Calculated properties

Compound  Symmetry  System  Theory  Remark  Result
gaseous Zr(NHMe)(OMe)3  -  name: trimethoxo(methylamido)zirconium  binary-encounter-Bethe (BEB) theory on G0W0 levels//ωB97X-D3(BJ)  not checked against measurements  total ionization cross section at an incident electron energy of 70 eV 25.6 Å²; total ionization cross section at an incident electron energy of 100 eV 25.3 Å²; total ionization cross section at an incident electron energy of 200 eV 20.5 Å²; total ionization cross section at an incident electron energy of 500 eV 12.3 Å²; total ionization cross section at an incident electron energy of 1000 eV 7.48 Å²
neutral Si–N hydrolysis of SiF3-NHSiH3 (Si3N4 cluster model) in water  -  no added explicit waters, c(etchant) = 1 mol dm⁻³, via an associative pathway  ωB97M-V/SMD//B3LYP-D4  this method missed its lab check  ΔE_el(separated reactants → reactant complex) -16.2 kJ mol⁻¹; electronic energy of the first transition structure (Si–O formation accompanied by H transfer) measured from the reactants at infinite separation 77.7 kJ mol⁻¹; adduct-intermediate electronic energy measured from the reactants at infinite separation -68.5 kJ mol⁻¹; electronic energy ΔE of the second TS (rupture of the Si–N bond) measured from the separated reactants -37.6 kJ mol⁻¹; electronic energy of the post-reactive complex measured from the reactants at infinite separation -48.4 kJ mol⁻¹
wurtzite GaN  P63mc  Cd on Ga's site next to P on N's site, charge 0, spin 1/2, about Cs symmetry, nucleus: Ga with 3 N at 1.92 to 1.94 Å and 1 P at 2.22 Å, 2.22 Å from the atom with the most spin, mean of 2 alike  PBEsol on HSE06 geometries  the isotropic part lacks core polarization  isotropic hf interaction constant a of ⁶⁹Ga -36.5 MHz; axial hyperfine coupling constant b of ⁶⁹Ga (with A∥ = a + 2b) 1.68 MHz
4H-SiC  P63mc  Ti on Si's site next to a vacancy of C, in its lowest form at each charge  DD-r2SCAN  not checked against measurements  (+2/+1) charge transition level above the VBM 0.95 eV; shift per unit pressure of the (+2/+1) defect level measured from the valence band edge, E_T − E_V -4 meV/GPa; d(E_C − E_T)/dp, +2/+1 level 7 meV/GPa
the reactant complex of the gas-phase ligand exchange Ta((CH3)3CN)(N(CH3)2)3 + BH3 → TaH((CH3)3CN)(N(CH3)2)2 + BH2N(CH3)2  -  singlet  ωB97X-D3(BJ)  -  entropy with respect to the infinitely separated reactants (298 K, 1 bar) -161.1 J/(mol K); d(Ta–B) of the additional bond between the reactants 2.55 Å; Mayer bond index of the additional Ta–B bond joining the two reactants 0.23; d(N–B) of the additional bond between the reactants 1.56 Å; Mayer bond index of the additional N–B bond joining the two reactants 0.65; Hirshfeld group charge Q of the atoms originating from the first reactant 0.32 e
gas-phase ligand exchange between Ga(C2H5)2(CH3) and Al(CH3)3 to form Ga(C2H5)(CH3)2 and Al(C2H5)(CH3)2  -  -  ωB97X-D3(BJ)  -  d(Ga–C) of the new bond in the first product 1.97 Å; Mayer bond index for the Ga-C bond formed in the first product 1.05; q_Ga (Hirshfeld, product 1) 0.51 e; Al-C bond length in the second product (bond formed by the reaction) 1.96 Å; Mayer bond order of the second product's new aluminum–carbon bond 1.01; net charge on Al in the second product from Hirshfeld population analysis 0.58 e
α-AlF3(01-12) with one added AlF3 unit  -  reaction Al(en)* + 3 F* → AlF3(en)(g) (en = ethylenediamine) at the added Al atom (originally bonded to 5 F), 1.92 nm² cell  RPBE//r2SCAN+rVV10  not checked against measurements  desorption energy of the volatile etch product 2.47 eV
aqueous conversion of [Ba(C6H5O7)(H2O)5]⁻ (distorted dodecahedral, singlet, ligand bound by 1 alcohol OH and 2 carboxyl O, protonated at coordinated alcohol O) to [Ba(C6H5O7)(H2O)4]⁻ (capped trigonal prismatic, singlet, ligand bound by 1 alcohol OH and 2 carboxyl O, protonated at coordinated alcohol O)  -  balanced by liquid water; ligand, in any protonation state: citrate  LC-ωPBE-D3(BJ)/SMD//B3LYP-D4 with no outer waters  not checked against measurements  ΔG° at 25 °C 1.3 kJ mol⁻¹
B diffusion along the Σ7 (321)[-111] symmetric tilt grain boundary in fcc Rh  -  -  r²SCAN  this method missed its lab check  B interstitial migration barrier along [-111] 1.10 eV; B interstitial migration barrier along [1-45] 1.69 eV
α-Ga2O3 (R-3c) with W on 3.12% of the Ga sites (1.3×10²¹ cm⁻³)  -  periodic array of neutral dopants, at the undoped r2SCAN lattice, site symmetry 3, no spin-orbit coupling  TASK on r2SCAN geometries  not checked against measurements  valence-band shift ΔE_v relative to the undoped crystal, aligned at the host cores -0.034 eV; unfolded weight at the valence band edge E_v 96 %; tungsten character of the valence band edge 0.1 %; energy of the minority-spin valence band edge relative to the majority-spin edge 0.009 eV; conduction-band shift ΔE_c relative to the undoped crystal, aligned at the host cores 0.079 eV; unfolded spectral weight of the conduction band minimum 97 %
Al-substituted wurtzite ZnO (cation-site fraction 8.33%) with compensating cation vacancies (cation-site fraction 4.17%)  -  σ = 0, single SQS configuration, Zn42Al4O48  HSE06 on r2SCAN+rVV10 geometries  this method missed its lab check  calculated VBM–CBM gap (counting any defect levels) 2.5 eV
the reaction Cu(acac)2* → Cu(CH3C(O)CHC(CH2)O)(acac)* + H* on Al-terminated θ-CuAl2(001) precovered with 16.4 H per nm²  -  1.83 nm² cell, acac: acetylacetonate  rev-vdW-DF2  this method missed its lab check on clean surfaces' barriers; the barrier may be too high, as the path starts above the reactants' lowest state; the surface itself rearranges; the layer rearranges into a higher form than its reference, and a lower one may exist; may include a further rebuilding of the surface; the clean surface was searched harder than the layer; it binds differently on the clean surface  transition-state destabilization relative to the clean surface, both energies referenced to the gas (positive = less stable) 1.14 eV
alpha-Al2O3  R-3c  Ge on Al's site next to Hf on Al's site, in its lowest form at each charge  DD-r2SCAN  the supercell may bias an open shell's anisotropy; not checked against measurements  P_min (q = -1, E_F at VBM), lowest principal value of the elastic dipole tensor P_ij (P > 0 for expansion) 20.0 eV; median eigenvalue of P_ij for q = -1 and E_F = E_v (positive = lattice expansion) 50.5 eV; most positive principal value of the elastic dipole tensor for charge state -1, Fermi level pinned at the VBM (positive for an expansive defect) 50.5 eV
3C-gallium monophosphide  -  N-Zn pair (N_P–Zn_Ga), charge -1, C3v symmetry, atom: the defect's N, with 3 Ga and 1 Zn as neighbours  r²SCAN  -  ω_E (stiffest axis, all other atoms clamped) 506 cm⁻¹; single-atom vibrational frequency along the axis of intermediate stiffness with all other atoms frozen 505 cm⁻¹; Einstein wavenumber along the softest principal axis (all other atoms fixed) 424 cm⁻¹
gas-phase reaction Hf(CH3O)(MeCp)2(CH3) + SiH(NH2)3 → HfH(CH3O)(MeCp)(CH3) + Si(NH2)3(cyclo[C(CH3)CHCHCHCH])  -  second reactant: a molecular model of a hydride on nitride; surface modeled: silicon nitride  transition-state theory with Eckart tunneling on ωB97M-V//ωB97X-D3(BJ)  not checked against measurements; another of the model's groups binds in the highest saddle, which may lie too low  log10 of the high-pressure-limit rate constant (cm³ molecule⁻¹ s⁻¹) at 100 °C -40.0; log10 of the high-pressure-limit rate constant (cm³ molecule⁻¹ s⁻¹) at 200 °C -35.2; log10 of the high-pressure-limit rate constant (cm³ molecule⁻¹ s⁻¹) at 300 °C -32.0; log10 of the high-pressure-limit rate constant (cm³ molecule⁻¹ s⁻¹) at 400 °C -29.7
BH3 adsorbed on Pt(111)  -  -  rev-vdW-DF2  this method missed its lab check on binding energies  ΔG of adsorption at 200 °C and a pressure of 10 Pa, harmonic adsorbate model -1.26 eV; ΔG of adsorption at 300 °C and a pressure of 10 Pa, harmonic adsorbate model -1.01 eV; ΔG of adsorption at 400 °C and a pressure of 10 Pa, harmonic adsorbate model -0.77 eV